First-principles data

compound  symmetry  system  theory  strain energy [meV atom⁻¹]  average in-plane stress (tensile positive) [GPa]
orthorhombic RuNbO4  Cmmm  +1.6% biaxial strain in the (100) plane  MACE-MPA-0 (machine-learned potential)  7.328  6.252